Calculated properties

D0a Cu$_{3}$Ti | DFT (r2SCAN) | volumetric mass density 7.86 g/cm³ | decomposition energy (negative if stable) 7 meV/atom | cohesive energy of the solid 4.19 eV atom⁻¹ | total density of states (TDOS) at E$_{F}$ 0.64 per eV per atom